Al3BC3 (space group R3c, rhombohedral) was studied in r²SCAN, where its density equals 2.89 g cm⁻³, its decomposition energy (negative if stable) equals 87 meV atom⁻¹ and its E_coh equals 5.82 eV atom⁻¹. Measurements on Al3BC3 (phase not stated) find a density of 2.58 g/cm³ (ceramic).